Simulation summary

Crystal; Space group; Case; Functional; Remark; Result
bare ZnO(10-10) in the wurtzite structure; -; ordered monolayer of the amine C10H6F17N (R-NH2 → RNH2*, R = 1H,1H,2H,2H-perfluorodecyl); optB88-vdW on rev-vdW-DF2 geometries; this kind of calculation missed its lab check; energetically most favorable coverage on a per-molecule basis (out of 1.99, 2.39 and 2.98) 1.99 molecules/nm²
diffusion of the pair of substitutional S and a vacancy on Al sites along the Σ5 (310)[001] symmetric tilt grain boundary in CsCl-type RuAl; -; -; GGA-PBEsol; "not checked against measurements; a lower path may exist"; migration energy along [001] 1.82 eV
MgO; Fm-3m; Ga on Mg's site next to Li on Mg's site, charge -1, spin 1/2, about C2v symmetry, nucleus: Mg with 6 O at 2.05 to 2.11 Å, 4.23 Å from the atom with the most spin, mean of 2 alike; HSE; this charge is never the stable one; "magnesium-25 quadrupole coupling constant eQV_zz/h -2.15 MHz; EFG asymmetry parameter η 0.08; net spin within the atom's Voronoi cell 0.009 electrons; atomic s spin population ρ_s (PAW sphere) 0.003 electrons; PAW-sphere p spin population of the atom 0.002 electrons; d-orbital spin population in the atom's PAW sphere 0.001 electrons"
a single Ti adatom at a B step (with a triangular microfacet) of Pt(111); -; -; transition-state theory on PBEsol; "the same calculation in r2SCAN+rVV10 missed its lab check on barriers; the adatom is metastable, as it's lower once it enters or rearranges the surface; the prefactor is assumed, and may be tenfold off"; "interlayer mass-transport rate per path, exchange mechanism, downward, at 25 °C 1.5e+10 s⁻¹; interlayer mass-transport rate per path, exchange mechanism, downward, at 100 °C 4.5e+10 s⁻¹; interlayer mass-transport rate per path, exchange mechanism, downward, at 250 °C 1.6e+11 s⁻¹"